Computed values

Formula, System, Theory, Remark, log10 uptake rate ratio (bare Si to SiO2) at 400 °C, log10 uptake rate ratio (bare Si to SiO2) at 500 °C, log10 uptake rate ratio (bare Si to SiO2) at 600 °C
"Si(100) (bare, buckled dimers, p(2×2)) vs. SiO2 (amorphous, 4.1 OH nm⁻²)", "initial uptake of SiCl4 with no inhibitor, precursor supplied at 10 Pa", transition-state theory on HSE06-D3(BJ)//r2SCAN+rVV10 (no better than guessing on published processes), "r2SCAN+rVV10 missed its lab check on sticking probabilities; first steps on ideal surfaces, not a film's selectivity; one patch of a glass that a learned potential made; the reference surface relaxed to a lower form; the slab has a lower form; this approach missed its lab check on selectivity; uptake on bare Si may be too low", 6.7, 6.1, 5.5